Calculated properties

monoclinic B3O15P3Pb2Sr [C2] / HSE06 / energy of mixing from PbBPO5 and SrBPO5 in the P3221 structure 0.119 meV/atom